DFT results

Q: What does r²SCAN give for one additional He atom incorporated in an amorphous Ti<sub>35</sub>Si<sub>22</sub>N<sub>43</sub> matrix (in one cell, at the most stable site, with nearby atoms N 2.47, Ti 2.49, N 2.58, N 2.60, N 2.66, Si 2.69, Si 2.75, N 2.76, N 2.76, Si 2.78, Ti 2.90, Ti 2.97, Ti 3.10, Ti 3.14 Å away) (remark: a learned potential made the glass)?
A: The Bader effective charge of He is -0.06 e, the approximate partial volume of He is 1.7 Å^3, the change in the cell's magnetic moment on adding He is -0.09 Bohr magnetons and the max. host atom displacement (Si moves most) is 0.07 Å.

Task: estimate the HSE result for the Ta–H complex (Ta<sub>Hf</sub>–H<sub>i</sub>) in HfO<sub>2</sub> in Pca2<sub>1</sub>, No. 29 (charge -1, spin 1/2, about C1 symmetry, nucleus: Hf with 7 O at 2.04 to 2.25 Å, 3.4 Å from the atom with the most spin) (remark: the electron may be partly the host's own).
Answer: local spin population from Voronoi analysis 0.006 electrons, local s-channel spin population (PAW-sphere projection) 0.001 electrons and d-orbital spin population in the atom's PAW sphere 0.006 electrons

Q: What does PBE0-D3(BJ)/SMD//B3LYP-D4 with no outer waters give for the aqueous conversion of [Ce(C3H6NO2)(H2O)6]²⁺ (distorted dodecahedral, doublet, ligand bound by 2 carboxyl O) to [Ce(C3H6NO2)(H2O)6]²⁺ (capped trigonal prismatic, doublet, ligand bound by 1 carboxyl O) (ligand, in any protonation state: β-alaninate) (remark: not checked against measurements)?
A: The standard Gibbs free energy change at 25 °C is 0.8 kJ/mol.

Task: estimate the r2SCAN with semicore states result for an In atom (bonded to 6 O at 2.16 to 2.39 Å) in amorphous indium zinc oxide with an atomic In:Zn ratio of 5:1 (pristine structure from quench run 4) (remark: such values missed their lab check, which had only other elements; a learned potential made the glass).
Answer: ¹¹⁵In quadrupole coupling C_Q (eQV_zz/h) 171 MHz